DFT-PBEsol gives NiGaO<sub>3</sub> in R-3 a transverse acoustic velocity v<sub>T</sub> in polycrystalline form of 2.958 km s⁻¹ and a θ<sub>D</sub> from the mean sound velocity of 472.8 K.
DFT-HSE06 predicts that ZnPbSe<sub>2</sub> in P4/mmm has a transverse acoustic velocity v<sub>T</sub> in polycrystalline form of 1.971 km s⁻¹ and a θ<sub>D</sub> from the mean sound velocity of 225.1 K.
PET-MAD-S 1.6 (machine-learned potential) gives Sr<sub>6</sub>Hg<sub>4</sub>SnGe<sub>3</sub> in C2 a transverse acoustic velocity v<sub>T</sub> in polycrystalline form of 1.810 km s⁻¹ and a θ<sub>D</sub> from the mean sound velocity of 192.0 K.
PET-MAD-S 1.6 (machine-learned potential) predicts that V<sub>3</sub>Pd<sub>6</sub>CuAg<sub>2</sub> in Cmmm has a transverse acoustic velocity v<sub>T</sub> in polycrystalline form of 2.426 km s⁻¹ and a θ<sub>D</sub> from the mean sound velocity of 330.7 K.
DFT-PBEsol predicts that CoNi<sub>3</sub>Cu<sub>2</sub> in P-3m1 has a transverse acoustic velocity v<sub>T</sub> in polycrystalline form of 3.098 km s⁻¹ and a θ<sub>D</sub> from the mean sound velocity of 468.2 K.
PET-OMAD-S+D3(BJ) (machine-learned potential) predicts that Rb6TaNbSe6Te2 in Cm has a transverse acoustic velocity v<sub>T</sub> in polycrystalline form of 1.374 km s⁻¹ and a θ<sub>D</sub> from the mean sound velocity of 141.3 K.
PET-OMAD-S (machine-learned potential) predicts that MgAl<sub>2</sub>Nb<sub>6</sub>C<sub>3</sub> in Cm has a transverse acoustic velocity v<sub>T</sub> in polycrystalline form of 3.811 km s⁻¹ and a θ<sub>D</sub> from the mean sound velocity of 513.7 K.
PET-MAD-S 1.6 (machine-learned potential) predicts that Sc2AlIn3Te8 in C2/m has a transverse acoustic velocity v<sub>T</sub> in polycrystalline form of 1.682 km s⁻¹ and a θ<sub>D</sub> from the mean sound velocity of 175.8 K.
MACE-MPA-0 (machine-learned potential) predicts that CsRb3Na2As2 in P3m1 has a transverse acoustic velocity v<sub>T</sub> in polycrystalline form of 1.466 km s⁻¹ and a θ<sub>D</sub> from the mean sound velocity of 143.1 K.
MACE-MPA-0+D3(BJ) (machine-learned potential) gives Ga<sub>12</sub>Sn<sub>3</sub>Sb<sub>6</sub>TeS<sub>2</sub> in Fmm2 a transverse acoustic velocity v<sub>T</sub> in polycrystalline form of 1.907 km s⁻¹ and a θ<sub>D</sub> from the mean sound velocity of 211.1 K.
PET-MAD-S 1.6 (machine-learned potential) predicts that MgBe3Po4 in P-43m has a transverse acoustic velocity v<sub>T</sub> in polycrystalline form of 1.825 km s⁻¹ and a θ<sub>D</sub> from the mean sound velocity of 199.6 K.
PET-OMAD-S (machine-learned potential) predicts that SrCaPd<sub>6</sub>Ga in Cm has a transverse acoustic velocity v<sub>T</sub> in polycrystalline form of 2.003 km s⁻¹ and a θ<sub>D</sub> from the mean sound velocity of 255.5 K.
EAM (force field) gives Fe<sub>4</sub>Co<sub>5</sub>Al<sub>3</sub> in Imm2 a transverse acoustic velocity v<sub>T</sub> in polycrystalline form of 3.156 km s⁻¹ and a θ<sub>D</sub> from the mean sound velocity of 457.3 K.
PET-OMAD-S (machine-learned potential) gives Nb<sub>2</sub>WSi<sub>4</sub>Ge<sub>2</sub> in C2 a transverse acoustic velocity v<sub>T</sub> in polycrystalline form of 3.864 km s⁻¹ and a θ<sub>D</sub> from the mean sound velocity of 521.9 K.
DFT-PBEsol gives Zn<sub>6</sub>S<sub>5</sub>Te in C2 a transverse acoustic velocity v<sub>T</sub> in polycrystalline form of 2.652 km s⁻¹ and a θ<sub>D</sub> from the mean sound velocity of 322.5 K.
PET-OMAD-S (machine-learned potential) gives Cu<sub>2</sub>Ta<sub>3</sub>NbSb<sub>6</sub> in Fmm2 a transverse acoustic velocity v<sub>T</sub> in polycrystalline form of 2.619 km s⁻¹ and a θ<sub>D</sub> from the mean sound velocity of 323.7 K.